Formula	Space group	Functional	Remark	Magnetic moment [Bohr magnetons per atom]
trigonal Co2Al3	P-3m1	r²SCAN	the magnetic order is undecided	0.20